compound & space group & theory & a [Å] & cell parameter along the b axis [Å] & lattice parameter c [Å] \\
\hline
triclinic Ti$_{2}$NbVO$_{8}$ & No. 1 & LDA & 3.756 & 6.397 & 6.461 \\